Calculated properties

- lone molybdenum atom on iridium (111) carrying 25% of a monolayer of sulfur: r2SCAN+rVV10 (remark: the adatom is metastable, as it's lower once it enters or rearranges the surface; the added element's arrangement is assumed) nearest-neighbor Ir distance at the lowest-energy site 2.25 angstrom, height above the topmost atom of the clean surface at the most stable adsorption site 0.17 angstrom, Bader charge at the lowest-energy site 1.07 e, Hirshfeld spin moment (absolute value) of the adsorbed atom at its global-minimum adsorption site 0.00 μB